{"formula": "Ba3Mg3Sb2AsH3", "sg": "R3", "xc": "TM", "computed smallest direct gap [eV]": 2.044}
{"formula": "BaScAgSe3", "sg": "Cmcm", "case": "in the BaYAgSe3 lattice", "xc": "DD-RSH-CAM", "computed smallest direct gap [eV]": 2.576}
{"formula": "Mg2ZnO3", "sg": "I4/mmm", "case": "+0.8% axial strain in the [001] direction", "xc": "TM", "computed smallest direct gap [eV]": 3.393}
{"formula": "GaY4N5", "sg": "Imm2", "xc": "M06-SX", "computed smallest direct gap [eV]": 3.171}